Simulation summary

compound & space group & method & mean atomic volume [Å³/atom] \\
\hline
SrMgO2 & Pnma & DFT (PBE) & 14.2 \\
KHgSb & P63/mmc & MACE-MPA-0 (machine-learned potential) & 35.9 \\
ordered Ta₀.₄Nb₀.₆N & C2 & DFT (PBE) & 10.9 \\
AlAsN₂O & Cc & SevenNet-0 (machine-learned potential) & 14.2 \\